Relaxed structures from a DFT study of these cases:
- C on O's site with added H near the interface of amorphous Al2O3 on amorphous InGaZnO4
- C on O's site near the interface of amorphous Al2O3 on amorphous InGaZnO4

They can include metastable forms and reference structures, such as a clean host or a free molecule. Learned potentials proposed many of the starting structures, and made any amorphous part.

A periodic cell (Al52CGa20HIn20O157Zn20, charge +3), relaxed in r2SCAN:
271
Lattice="11 0 0 0 11 0 0 0 25.6374" pbc="T T T"
O 7.558 9.471 0.234
O 0.259 9.904 0.241
Ga 8.295 3.722 0.309
In 2.574 3.93 0.529
Zn 6.959 0.247 0.693
Zn 3.553 0.518 0.688
O 5.682 7.187 0.681
In 9.393 9.064 1.046
Ga 5.694 5.3 1.078
O 8.973 5.293 1.087
In 3.563 7.488 1.114
O 5.857 3.224 1.183
In 10.941 6.121 1.163
O 1.38 7.703 1.16
O 3.842 5.36 1.378
O 9.077 2.633 1.623
Zn 10.979 2.884 1.639
O 3.101 2.162 1.692
O 3.301 9.86 1.71
O 0.415 0.958 1.75
Zn 1.428 9.627 1.83
O 0.927 4.454 2.206
O 5.825 0.263 2.403
O 8.751 10.599 2.446
O 9.609 7.51 2.536
Ga 5.766 2.1 2.556
O 6.396 5.568 2.881
Zn 8.427 5.787 2.918
Ga 10.324 0.309 3.053
O 4.288 7.699 3.13
Ga 2.854 2.003 3.477
Zn 8.849 2.885 3.507
O 0.329 9.704 3.469
In 4.228 9.874 3.574
O 7.133 2.115 3.836
O 1.035 6.697 3.765
O 4.605 2.696 3.897
Zn 4.975 4.702 3.937
Ga 1.314 4.856 3.994
Ga 10.681 7.942 3.973
In 7.343 10.882 4.108
O 9.369 4.559 4.253
Zn 2.86 7.105 4.293
In 6.02 7.328 4.337
O 2.903 0.419 4.446
O 1.648 2.995 4.395
O 10.082 1.462 4.475
O 3.208 5.176 4.597
O 5.959 9.402 4.588
O 7.915 6.918 5.048
Zn 1.467 10.048 5.007
O 2.932 8.829 5.164
Ga 5.879 2.449 5.412
O 8.724 9.985 5.438
O 6.201 4.284 5.554
Zn 0.172 2.887 5.69
O 10.682 8.125 5.781
O 6.705 0.919 5.982
O 0.872 4.852 5.954
In 8.322 5.027 5.954
O 5.016 6.814 6.172
In 9.732 0.474 6.401
In 2.825 4.011 6.355
Zn 2.857 0.843 6.536
O 4.266 2.336 6.499
In 8.687 8.215 6.627
Zn 0.345 6.522 6.732
O 0.758 10.714 6.679
In 3.843 8.299 6.974
O 9.891 2.49 7.118
O 1.681 2.394 7.158
Zn 5.753 5.386 7.325
O 4.126 10.476 7.337
O 9.467 6.288 7.379
O 1.758 7.659 7.64
In 6.416 10.757 7.643
O 7.526 4.407 7.816
O 7.039 8.748 7.832
Ga 0.807 9.274 7.839
O 8.488 0.368 8.13
O 4.058 4.357 8.139
Ga 4.513 2.507 8.35
In 8.18 2.523 8.505
O 10.12 9.02 8.603
O 6.17 1.863 8.692
In 0.411 2.751 8.8
Zn 8.734 5.438 9.006
O 4.122 8.34 9.084
O 5.803 6.105 9.237
Ga 3.849 10.286 9.217
O 1.952 9.787 9.258
O 3.486 1.334 9.411
O 9.644 3.737 9.625
Zn 2.272 7.711 9.698
In 6.221 8.112 9.675
O 5.703 10.344 9.742
Ga 4.36 5.192 9.85
O 0.131 1.011 9.923
In 9.429 10.877 9.937
O 1.805 3.821 10.015
Ga 9.989 7.869 10.098
O 8.36 6.97 10.192
O 0.518 6.91 10.335
O 8.164 1.49 10.548
Zn 6.234 1.128 10.556
Zn 1.667 0.001 10.705
Ga 2.993 2.603 10.791
O 4.562 3.59 10.762
O 3.18 6.259 10.862
O 9.78 9.33 11.274
In 1.139 5.257 11.472
In 9.363 2.812 11.625
O 3.056 9.75 11.71
O 2.204 1.431 11.885
Zn 7.694 6.236 11.941
O 5.692 8.427 11.937
O 5.38 1.044 12.219
O 5.74 5.866 12.23
Ga 4.364 7.054 12.156
O 0.082 3.648 12.329
Zn 4.876 10.236 12.344
O 8.231 4.442 12.376
Zn 5.376 4.073 12.57
O 10.047 1.093 12.821
Ga 0.857 1.276 13.098
Ga 9.789 8.909 13.073
O 8.287 7.733 13.151
O 3.05 3.998 13.271
O 0.555 8.311 13.337
Ga 2.281 9.216 13.31
O 0.795 5.64 13.538
O 3.284 7.542 13.477
Ga 5.975 2.107 13.615
Ga 6.663 8.399 13.705
H 3.4 2.08 13.878
O 6.298 10.146 14.026
O 1.422 10.777 13.997
O 7.795 2.305 14.054
C 3.253 3.133 14.126
Al 0.239 4.072 14.131
Al 8.073 4.076 14.074
O 1.048 2.506 14.39
Al 0.701 7.027 14.546
O 9.46 9.86 14.587
In 9.241 0.94 14.799
O 9.621 4.022 14.927
O 7.423 5.499 14.963
O 3.157 9.346 15.09
O 5.784 7.621 15.214
O 5.381 1.418 15.328
Al 3.658 7.607 15.336
O 3.381 3.412 15.421
O 4.106 5.814 15.413
O 10.219 7.19 15.479
Al 6.21 10.872 15.62
O 1.964 6.912 15.717
Al 1.955 10.479 15.714
Al 5.793 5.772 15.785
O 0.972 4.287 15.956
Al 2.524 5.215 16.031
Al 8.676 6.431 15.961
Al 9.852 8.914 16.049
Al 1.141 2.456 16.178
O 7.827 0.254 16.266
O 2.237 1.104 16.318
O 10.406 1.916 16.399
Al 4.756 2.664 16.414
O 8.229 8.153 16.383
O 0.449 9.686 16.401
O 5.758 4.096 16.611
Al 9.579 3.503 16.75
O 5.548 9.746 16.787
Al 6.542 8.214 16.949
O 8.855 5.14 17.181
O 7.945 2.807 17.276
O 3.948 7.73 17.298
O 6.586 6.357 17.375
Al 7.187 4.399 17.632
O 2.716 10.221 17.664
Al 7.854 1.128 17.811
O 2.578 5.228 17.814
O 4.261 2.02 17.935
Al 4.193 9.365 17.852
O 1.467 2.623 18.061
Al 0.965 9.602 18.122
Al 2.604 1.091 18.174
Al 2.761 6.908 18.346
O 10.234 3.5 18.485
Al 1.198 4.364 18.636
O 1.379 7.958 18.566
O 10.191 9.103 18.602
O 6.424 0.54 18.65
O 6.754 8.506 18.722
O 9.301 0.829 18.784
Al 10.841 1.827 18.813
O 0.099 5.743 18.83
O 0.865 0.253 18.856
Al 9.437 5.052 19.241
Al 7.198 6.798 19.179
O 7.437 4.758 19.343
O 8.94 6.829 19.347
Al 10.696 7.436 19.284
Al 5.098 1.54 19.502
O 4.538 9.369 19.636
Al 9.459 10.3 19.687
Al 6.36 9.971 19.82
O 3.334 0.917 19.883
O 3.457 6.751 19.96
O 1.889 4.266 20.337
O 5.94 6.406 20.376
O 0.443 1.94 20.519
O 5.975 2.819 20.468
O 7.97 10.202 20.53
Al 0.967 0.202 20.77
Al 6.137 4.639 20.819
Al 4.833 7.779 20.765
O 2.065 9.773 20.85
O 5.548 0.371 20.899
O 9.788 4.699 20.953
O 0.12 7.461 21.003
Al 3.757 10.495 20.968
Al 2.956 5.497 21.089
O 10.431 10.387 21.11
Al 1.322 3.04 21.509
O 6.187 8.801 21.463
O 4.371 4.582 21.662
Al 6.588 1.67 21.839
Al 1.664 8.178 21.787
Al 0.061 5.789 21.851
O 3.604 8.254 22.029
O 1.832 6.292 22.187
Al 7.58 9.626 22.16
O 8.258 2.348 22.255
O 7.184 4.863 22.315
Al 8.866 4.202 22.404
O 2.696 2.459 22.517
O 1.002 0.459 22.572
O 0.465 4.013 22.662
O 3.865 10.942 22.78
Al 4.138 3.382 22.949
Al 10.597 10.235 22.902
O 6.982 0.114 23.029
O 9.05 9.075 23.006
O 9.768 5.938 23.099
O 5.605 2.409 23.15
Al 2.471 0.859 23.338
O 0.76 8.848 23.286
O 5.013 6.44 23.631
Al 6.57 5.76 23.725
Al 4.133 7.912 23.66
Al 9.262 7.458 23.778
Al 5.346 10.832 23.767
Al 8.7 1.716 23.871
O 9.993 0.529 24.204
O 9.323 3.532 24.21
O 7.568 7.162 24.218
O 5.351 9.126 24.265
Al 0.107 3.934 24.351
O 4.05 3.468 24.719
O 2.83 8.064 24.811
O 2.15 0.523 24.996
Al 5.714 2.647 25.034
Al 1.038 8.383 25.022
O 6.686 4.604 25.108
O 7.506 1.955 25.191
O 1.007 5.143 25.239
O 10.264 7.647 25.241
Al 6.539 8.216 25.217
O 5.205 0.807 25.265
O 0.598 2.573 25.361
Al 0.438 0.739 25.509

A periodic cell (Al52CGa20HIn20O157Zn20, charge +3), relaxed in r2SCAN:
271
Lattice="11 0 0 0 11 0 0 0 25.6374" pbc="T T T"
O 7.558 9.465 0.241
Ga 8.313 3.721 0.297
O 0.275 9.906 0.258
In 2.594 3.938 0.498
Zn 6.978 0.249 0.714
Zn 3.572 0.519 0.693
O 5.692 7.179 0.67
In 9.399 9.075 1.033
Ga 5.712 5.296 1.057
O 8.98 5.299 1.078
In 3.582 7.483 1.116
O 5.867 3.24 1.172
In 10.943 6.132 1.165
O 1.398 7.703 1.178
O 3.859 5.351 1.394
O 9.103 2.643 1.616
Zn 0 2.905 1.627
O 3.128 2.184 1.682
O 3.293 9.88 1.728
O 0.442 0.978 1.751
Zn 1.425 9.622 1.853
O 0.921 4.48 2.215
O 5.806 0.299 2.411
O 8.728 10.638 2.415
O 9.576 7.537 2.543
Ga 5.734 2.139 2.556
O 6.394 5.598 2.869
Zn 8.41 5.807 2.893
Ga 10.303 0.35 3.015
O 4.278 7.718 3.132
Ga 2.834 2.048 3.456
Zn 8.835 2.935 3.486
O 0.292 9.737 3.47
In 4.218 9.904 3.582
O 7.113 2.188 3.812
O 0.982 6.738 3.79
O 4.578 2.75 3.906
Zn 4.924 4.763 3.876
Ga 1.276 4.894 3.997
Ga 10.63 7.987 3.99
In 7.321 10.933 4.077
O 9.343 4.605 4.249
Zn 2.812 7.159 4.263
In 5.999 7.367 4.342
O 10.055 1.494 4.442
O 1.639 3.024 4.401
O 2.906 0.481 4.451
O 3.171 5.23 4.579
O 5.949 9.445 4.59
Zn 1.453 10.143 4.983
O 7.866 6.956 5.101
O 2.892 8.886 5.133
Ga 5.854 2.532 5.409
O 6.177 4.365 5.529
O 8.642 10.007 5.45
Zn 0.147 2.906 5.681
O 10.603 8.154 5.8
O 6.686 0.987 5.921
O 0.827 4.863 5.942
In 8.295 5.052 5.957
O 4.986 6.906 6.176
In 2.797 4.046 6.323
In 9.695 0.505 6.352
Zn 2.919 0.952 6.482
O 4.291 2.434 6.577
O 0.672 10.73 6.64
Zn 0.295 6.531 6.711
In 8.627 8.243 6.658
In 3.695 8.283 6.978
O 9.87 2.508 7.094
O 1.668 2.414 7.156
Zn 5.721 5.448 7.268
O 4.131 10.521 7.258
O 9.421 6.3 7.392
In 6.364 10.802 7.538
O 1.687 7.677 7.571
Ga 0.733 9.249 7.75
O 7.471 4.412 7.831
O 7.025 8.851 7.929
O 3.969 4.528 8.037
O 8.442 0.381 8.08
In 8.165 2.518 8.465
Ga 4.538 2.665 8.477
O 6.158 1.781 8.62
O 10.08 9.012 8.62
In 0.446 2.788 8.814
Zn 8.712 5.431 9.015
O 3.986 8.432 9.075
O 1.86 9.951 9.123
Ga 3.719 10.462 9.078
O 5.776 6.206 9.191
O 3.491 1.406 9.474
O 9.621 3.713 9.59
Ga 4.27 5.312 9.721
In 6.052 8.187 9.663
O 5.5 10.342 9.865
In 9.319 10.806 9.864
O 10.886 1.14 9.982
O 1.865 3.785 10.123
Ga 10.047 7.868 10.135
Zn 2.312 8.023 10.093
O 4.821 3.589 10.29
O 8.496 6.886 10.291
O 0.628 7.009 10.397
Zn 6.187 1.111 10.502
Zn 1.395 0.021 10.6
O 8.085 1.428 10.576
O 3.238 6.236 10.942
Ga 3.077 2.614 11.034
O 9.874 9.371 11.285
In 9.447 2.682 11.545
In 1.177 5.304 11.483
O 2.741 9.478 11.596
Zn 6.09 4.031 11.684
O 2.047 1.271 11.814
Zn 4.548 10.168 11.818
Zn 7.77 6.325 12.046
O 5.206 0.943 12.149
O 5.582 8.502 12.059
O 5.868 5.877 12.155
O 10.841 3.923 12.306
O 7.946 4.236 12.276
Ga 4.433 6.934 12.287
O 10.061 1.153 12.935
C 3.717 3.195 12.909
Ga 9.814 8.934 13.095
Ga 0.899 1.155 13.215
O 4.9 3.428 13.226
O 8.215 7.891 13.15
O 0.52 8.15 13.345
Ga 2.227 9.074 13.355
O 3.265 7.434 13.515
O 1.127 5.473 13.635
Ga 6.035 1.22 13.729
Ga 6.596 8.597 13.749
H 3.038 3.096 13.765
O 7.556 2.202 13.997
Al 7.976 3.936 14.048
O 1.399 10.634 14.046
Al 0.206 4.015 14.105
O 6.438 10.382 14.24
O 1.141 2.548 14.306
Al 0.722 6.882 14.587
O 9.517 9.907 14.593
O 9.552 3.799 14.781
In 9.275 1.017 14.916
O 7.415 5.44 14.869
O 3.148 9.243 15.101
O 5.794 7.647 15.187
O 4.114 5.753 15.411
O 10.167 7.112 15.388
Al 3.631 7.516 15.39
O 5.303 1.375 15.452
Al 5.802 5.7 15.756
O 1.951 6.823 15.796
Al 1.968 10.371 15.774
O 3.084 3.4 15.88
O 0.68 4.275 16.043
Al 8.609 6.42 15.952
Al 9.871 8.867 15.992
Al 6.237 10.942 15.966
Al 1.437 2.519 16.116
Al 2.519 5.082 16.088
O 2.251 0.982 16.334
O 7.917 0.251 16.376
O 10.57 1.882 16.412
Al 4.597 2.73 16.431
O 8.244 8.168 16.356
O 0.459 9.563 16.435
O 5.821 4.037 16.577
Al 9.877 3.57 16.68
Al 6.561 8.172 16.948
O 5.531 9.669 16.866
O 8.934 5.109 17.091
O 8.119 2.778 17.226
O 6.682 6.332 17.28
O 3.956 7.64 17.329
Al 7.3 4.299 17.555
O 2.718 10.123 17.688
Al 7.955 1.17 17.89
O 2.529 5.198 17.869
Al 4.176 9.263 17.911
O 4.305 1.94 17.963
O 1.541 2.577 18.086
Al 2.637 1.036 18.181
Al 0.962 9.545 18.164
Al 2.742 6.85 18.382
O 10.326 3.498 18.506
O 6.483 0.509 18.625
O 1.39 7.919 18.638
Al 1.194 4.305 18.688
O 6.779 8.435 18.724
O 10.212 9.073 18.679
Al 10.925 1.796 18.752
O 0.899 0.202 18.868
O 9.369 0.835 18.854
O 0.129 5.719 18.924
Al 7.228 6.725 19.153
O 7.475 4.708 19.278
Al 9.475 5.007 19.264
O 8.958 6.777 19.346
Al 10.701 7.407 19.339
Al 5.124 1.482 19.502
O 4.571 9.306 19.666
Al 9.498 10.294 19.725
Al 6.397 9.909 19.82
O 3.362 0.842 19.905
O 3.485 6.713 19.984
O 5.968 6.344 20.347
O 1.913 4.229 20.377
O 0.485 1.911 20.507
O 6.014 2.769 20.468
O 7.996 10.166 20.539
Al 0.995 0.184 20.776
Al 6.16 4.587 20.797
Al 4.87 7.721 20.78
O 5.596 0.317 20.891
O 2.071 9.736 20.877
O 9.789 4.665 20.983
Al 3.773 10.427 20.989
Al 2.977 5.46 21.104
O 0.103 7.441 21.066
O 10.454 10.382 21.149
Al 1.344 2.995 21.524
O 6.234 8.735 21.475
O 4.407 4.548 21.661
Al 6.617 1.625 21.837
Al 1.673 8.151 21.804
Al 0.082 5.752 21.866
O 3.636 8.25 22.032
O 1.857 6.274 22.198
Al 7.61 9.59 22.169
O 8.277 2.315 22.268
O 7.2 4.833 22.304
Al 8.872 4.158 22.416
O 2.727 2.432 22.531
O 1.027 0.452 22.588
O 0.495 3.986 22.671
O 3.897 10.919 22.79
Al 4.17 3.349 22.939
Al 10.627 10.225 22.923
O 7.013 0.083 23.04
O 9.079 9.058 23.03
O 9.803 5.898 23.141
O 5.628 2.364 23.151
Al 2.502 0.836 23.343
O 0.79 8.841 23.311
O 5.036 6.435 23.619
Al 6.591 5.75 23.703
Al 4.153 7.905 23.663
Al 9.293 7.434 23.783
Al 5.375 10.822 23.777
Al 8.713 1.687 23.883
O 10.017 0.519 24.227
O 9.34 3.506 24.218
O 7.591 7.148 24.213
O 5.368 9.116 24.271
Al 0.117 3.942 24.351
O 4.083 3.469 24.709
O 2.853 8.051 24.824
O 2.173 0.516 25.004
Al 5.736 2.635 25.029
Al 1.061 8.382 25.038
O 6.71 4.597 25.091
O 7.521 1.942 25.203
O 1.02 5.151 25.246
Al 6.558 8.203 25.209
O 5.224 0.798 25.277
O 10.283 7.646 25.255
O 0.632 2.584 25.362
Al 0.464 0.744 25.51

A periodic cell (Al52CGa20HIn20O157Zn20, charge +2, net moment 1 μB), relaxed in r2SCAN:
271
Lattice="11 0 0 0 11 0 0 0 25.6374" pbc="T T T"
O 7.579 9.489 0.209
O 0.286 9.927 0.239
Ga 8.31 3.751 0.313
In 2.582 3.944 0.497
O 5.687 7.181 0.64
Zn 3.598 0.53 0.71
Zn 7.029 0.271 0.763
In 9.41 9.103 1.029
Ga 5.698 5.297 1.065
O 8.961 5.335 1.08
In 3.572 7.497 1.116
O 5.877 3.251 1.169
In 10.937 6.159 1.168
O 1.396 7.729 1.159
O 3.845 5.366 1.355
O 9.099 2.671 1.621
O 3.094 2.189 1.665
Zn 10.996 2.912 1.66
O 3.285 9.877 1.707
O 0.407 0.982 1.754
Zn 1.416 9.643 1.862
O 0.917 4.508 2.165
O 5.774 0.308 2.376
O 8.688 10.673 2.374
O 9.561 7.565 2.52
Ga 5.714 2.144 2.554
O 6.36 5.591 2.864
Zn 8.394 5.834 2.915
Ga 10.261 0.357 3.028
O 4.226 7.707 3.122
Ga 2.781 2.05 3.45
Zn 8.776 2.932 3.493
O 0.26 9.747 3.457
In 4.163 9.907 3.592
O 0.94 6.741 3.728
O 7.08 2.159 3.819
O 4.524 2.751 3.858
Zn 4.885 4.758 3.919
Ga 1.251 4.897 3.963
Ga 10.606 7.995 3.982
In 7.266 10.937 4.086
O 1.519 3.025 4.295
O 9.289 4.598 4.253
Zn 2.769 7.145 4.268
In 5.971 7.347 4.302
O 2.834 0.467 4.41
O 9.992 1.482 4.453
O 5.922 9.407 4.511
O 3.11 5.221 4.571
O 7.865 6.963 5.016
Zn 1.407 10.148 4.997
O 2.838 8.87 5.124
Ga 5.705 2.505 5.415
O 8.652 10.035 5.4
O 6.104 4.32 5.507
Zn 0.031 2.934 5.592
O 10.593 8.168 5.79
O 6.411 0.89 5.851
O 0.744 4.894 5.891
In 8.18 5.051 5.937
O 4.969 6.876 6.136
In 9.617 0.523 6.414
In 2.676 4.114 6.388
O 4.093 2.44 6.489
Zn 2.736 0.961 6.564
In 8.569 8.278 6.619
Zn 0.191 6.524 6.711
O 0.631 10.74 6.668
In 3.767 8.32 6.939
O 1.448 2.438 7.044
O 9.657 2.587 7.003
O 3.951 10.488 7.264
Zn 5.569 5.451 7.362
O 9.318 6.323 7.356
O 1.677 7.657 7.572
In 6.165 10.892 7.613
Ga 0.655 9.233 7.744
O 7.342 4.492 7.803
O 6.857 8.889 7.76
O 8.244 0.465 8.049
O 3.901 4.574 8.032
Ga 4.344 2.765 8.383
O 5.976 1.916 8.512
In 7.986 2.596 8.466
O 9.969 8.971 8.502
In 0.133 2.77 8.664
Zn 8.543 5.529 9.001
O 4.027 8.417 9.064
Ga 3.555 10.393 9.117
O 3.224 1.356 9.158
O 5.807 6.18 9.284
O 1.732 9.784 9.259
O 9.43 3.808 9.56
Zn 2.214 7.601 9.561
In 6.198 8.218 9.613
O 10.479 1.12 9.827
O 5.338 10.55 9.844
O 1.558 3.715 9.853
In 8.79 10.822 9.985
Ga 9.964 7.924 10.065
O 8.315 7.063 10.238
O 4.49 3.34 10.325
Ga 4.656 5.208 10.324
O 0.453 6.888 10.271
Zn 5.841 1.624 10.511
Zn 0.76 10.854 10.495
O 7.794 1.656 10.602
Ga 2.666 2.426 10.61
O 3.118 6.263 10.815
O 10.119 9.452 11.247
In 1.134 5.212 11.345
In 9.268 2.812 11.513
O 1.876 1.029 11.558
O 3.162 9.182 11.771
Zn 4.766 10.318 11.777
Zn 7.533 6.263 11.939
Ga 4.167 7.498 11.926
O 5.443 5.919 12.011
O 5.768 8.595 12.012
O 2.724 3.601 12.215
O 10.933 3.724 12.223
O 5.127 1.124 12.259
O 8.082 4.463 12.357
O 10.035 1.194 12.907
Ga 9.857 8.912 13.023
Ga 0.892 1.211 13.093
O 8.259 7.859 13.1
C 3.546 3.58 13.158
O 0.611 8.195 13.373
Ga 2.24 9.157 13.356
H 3.816 2.57 13.495
Zn 4.23 5.346 13.547
O 1.006 5.491 13.54
O 3.454 7.198 13.575
Ga 6.147 1.264 13.713
Ga 6.672 8.607 13.728
O 7.613 2.299 14.009
Al 0.223 3.977 13.993
Al 8.05 4.039 14.034
O 1.479 10.733 14.013
O 6.49 10.415 14.23
O 1.203 2.542 14.275
Al 0.777 6.869 14.548
O 9.572 9.899 14.532
O 9.622 3.854 14.8
In 9.331 1.026 14.884
O 7.457 5.48 14.956
O 3.144 9.209 15.051
O 5.868 7.687 15.228
O 10.256 7.125 15.401
Al 3.705 7.53 15.409
O 5.395 1.442 15.458
O 4.245 5.739 15.509
O 2.034 6.759 15.741
Al 2.013 10.405 15.748
O 3.162 3.42 15.866
Al 5.929 5.758 15.918
Al 9.946 8.884 15.931
Al 6.284 10.976 15.949
Al 8.712 6.433 15.969
Al 1.491 2.511 16.08
O 0.762 4.263 16.08
Al 2.51 5.054 16.158
O 2.334 0.998 16.331
O 7.975 0.247 16.358
O 10.635 1.885 16.395
O 8.339 8.184 16.363
O 0.509 9.599 16.418
Al 4.667 2.753 16.47
Al 9.962 3.585 16.667
O 5.887 4.07 16.682
O 5.576 9.705 16.865
Al 6.668 8.246 16.963
O 8.989 5.115 17.121
O 8.202 2.76 17.225
O 3.986 7.655 17.326
O 6.743 6.416 17.371
Al 7.397 4.252 17.612
O 2.772 10.124 17.663
Al 8.02 1.154 17.881
O 2.592 5.206 17.914
Al 4.232 9.278 17.92
O 4.352 1.952 17.98
O 1.602 2.584 18.085
Al 2.686 1.044 18.186
Al 1.01 9.559 18.153
Al 2.798 6.864 18.413
O 10.386 3.504 18.508
O 6.54 0.531 18.629
O 1.439 7.927 18.612
Al 10.982 1.801 18.742
Al 1.231 4.303 18.703
O 6.874 8.508 18.736
O 10.277 9.088 18.698
O 9.433 0.827 18.843
O 0.964 0.215 18.858
O 0.176 5.732 18.908
Al 7.287 6.778 19.17
O 7.548 4.705 19.31
Al 9.529 5.023 19.275
Al 10.757 7.421 19.337
O 9.014 6.796 19.363
Al 5.172 1.489 19.515
O 4.624 9.309 19.668
Al 9.541 10.298 19.738
Al 6.448 9.94 19.841
O 3.412 0.834 19.904
O 3.532 6.731 20.011
O 6.019 6.364 20.338
O 1.936 4.25 20.397
O 0.531 1.922 20.498
O 6.057 2.781 20.468
O 8.043 10.213 20.564
Al 1.042 0.197 20.776
Al 6.207 4.6 20.799
Al 4.923 7.732 20.81
O 5.638 0.327 20.895
O 2.103 9.742 20.862
O 9.846 4.674 20.987
Al 3.809 10.418 21.006
Al 3.016 5.471 21.123
O 0.165 7.444 21.059
O 10.503 10.397 21.153
Al 1.367 3.006 21.538
O 6.291 8.751 21.473
O 4.447 4.551 21.647
Al 6.655 1.641 21.85
Al 1.71 8.173 21.815
Al 0.129 5.766 21.884
O 3.679 8.308 22.03
O 1.908 6.295 22.218
Al 7.648 9.62 22.188
O 8.312 2.336 22.27
O 7.237 4.855 22.302
Al 8.91 4.187 22.422
O 2.759 2.45 22.524
O 1.073 0.472 22.58
O 0.524 4.001 22.686
O 3.931 10.944 22.793
Al 4.202 3.365 22.941
Al 10.665 10.253 22.93
O 7.035 0.103 23.047
O 9.116 9.079 23.03
O 5.66 2.388 23.148
O 9.822 5.927 23.123
O 0.822 8.864 23.306
Al 2.538 0.86 23.355
O 5.06 6.458 23.538
Al 6.607 5.765 23.701
Al 4.175 7.924 23.665
Al 9.307 7.454 23.784
Al 5.403 10.84 23.796
Al 8.743 1.723 23.895
O 10.048 0.551 24.213
O 9.356 3.539 24.219
O 7.604 7.167 24.204
O 5.389 9.129 24.267
Al 0.131 3.959 24.367
O 4.094 3.483 24.703
O 2.867 8.056 24.808
O 2.192 0.537 25.008
Al 5.751 2.649 25.035
Al 1.075 8.397 25.039
O 6.708 4.611 25.081
O 7.541 1.964 25.202
O 1.021 5.187 25.228
O 10.294 7.668 25.245
Al 6.576 8.219 25.215
O 5.24 0.822 25.274
O 0.643 2.603 25.372
Al 0.484 0.765 25.524
